Simulation summary

HSE06 gives Mo2IrCuAl2 in F222 a near-Fermi-level density of states (DOS, window half-width ≈ 0.2 eV) of 0.294 states/eV per atom.
TM gives SnGe in F4̄3m (+4.5% biaxial strain parallel to (001)) a near-Fermi-level density of states (DOS, window half-width ≈ 0.2 eV) of 0.065 states/eV per atom and a strain energy per atom of 27.85 meV per atom.